Calculations on Al3Ba3Ge2SbO14 (P321) with DFT-PBEsol yield an effective mass of electrons of 0.43 m₀.
With HSEsol, we obtain for LiTeF6 (Fm-3m) a theoretical energy gap of 0.00 eV.
Calculations on MoW3 (Cmmm) with DFT-HSE06 yield a theoretical energy gap of 0.00 eV.
With DFT-r2SCAN, we obtain for AlIn2ScN4 (R-3m) ((0001) plane strained biaxially by +3.6%) an average volume per atom of 11.9 Å³/atom.
With SevenNet-l3i5 (machine-learned potential), we obtain for HfTi3CN3 (P4/mmm) an average volume per atom of 10.4 Å³/atom.
Calculations on HfSnSe2Te2 (C2/m) (-1% biaxial strain in the (100) plane) with rVV10 yield a density of states within about 0.2 eV of the Fermi energy of 0.470 states/eV per atom, a total energy per atom referenced to zero strain of 1.304 meV per atom and an avg. in-plane stress (+ = tension) of -0.650 GPa.
Calculations on ScSeF (C2/m) with r2SCAN+D3(BJ) (remark: without LO-TO splitting) yield an ω_max(Γ) of 391 cm^-1.
With HISS, we obtain for ZnHgTe2 (I-42d) (at a pressure of 3 GPa) an average volume per atom of 29.7 Å³/atom.